DFT results

## Cs1 Li1 Se1 (P-6m2, hexagonal)
PBEsol results
lowest optical phonon at the zone centre (negative if imaginary): 74.52 cm⁻¹
mean electronic relative permittivity: 4.287
long-wavelength refractive index (mean over directions): 2.071

## Cl4 N1 Re1 (I4, tetragonal), at 6 GPa
rVV10 results
lowest optical phonon at the zone centre (negative if imaginary): 140.8 cm⁻¹

## O7 Sc2 Sn1 Ti1 (Cm, monoclinic)
PBEsol results
lowest optical phonon at the zone centre (negative if imaginary): 80.72 cm⁻¹
mean electronic relative permittivity: 4.217
long-wavelength refractive index (mean over directions): 2.054

## Fe1 Ge3 Mn4 (P4/mmm, tetragonal)
PET-OMat-S (machine-learned potential) results
lowest optical phonon at the zone centre (negative if imaginary): 58.11 cm⁻¹

## O3 Sn1 Zn1 (C2/m, monoclinic)
PET-OMat-S (machine-learned potential) results
lowest optical phonon at the zone centre (negative if imaginary): 85.18 cm⁻¹
mean lattice thermal conductivity at 300 K: 10.29 W/(m K)
mean lattice thermal conductivity at 300 K with a single isotope of each element: 10.49 W/(m K)

## Ge1 Mg2 O4 (Imma, orthorhombic), +1% uniaxial strain along [001]
PET-OMat-S (machine-learned potential) results
lowest optical phonon at the zone centre (negative if imaginary): 159.0 cm⁻¹

## Au2 Ga2 Hf1 La1 (P-6m2, hexagonal)
PET-OMat-S (machine-learned potential) results
lowest optical phonon at the zone centre (negative if imaginary): 71.90 cm⁻¹

## ilmenite-type ZnSiO3
PBEsol results
lowest optical phonon at the zone centre (negative if imaginary): 141.2 cm⁻¹
mean electronic relative permittivity: 3.852
long-wavelength refractive index (mean over directions): 1.963
birefringence (extraordinary less ordinary index): 0.029
observed: ZnSiO3 (amorphous): refractive index = 1.65 (at 589 nm)